Simulation summary

Q: What does an optimally tuned hybrid with spin-orbit coupling give for Rb6BaCa4Zr3O14 [C2/m]?
A: The theoretical band-gap energy is 5.60 eV.